{"formula": "TeF4", "sg": "P212121, No. 19", "case": "+4.5% shear strain between [001] and [010]", "xc": "HSE06@PBE", "calculated energy band gap [eV]": 5.19}
{"formula": "SrSn2Si2", "sg": "P-3m1", "case": "+2.25% uniaxial strain along [0001]", "xc": "LDA", "calculated energy band gap [eV]": 0.00}
{"formula": "MgZn7O8", "sg": "Cm, No. 8", "case": "+1% uniaxial strain along [100]", "xc": "rigid-ion Morse (force field)", "V/N [Å3/atom]": 11.7}
{"formula": "La4Ti3O12", "sg": "R-3", "case": "-0.75% biaxial strain in the (0001) plane", "xc": "PBEsol", "CBM effective mass [m_e]": 1.63}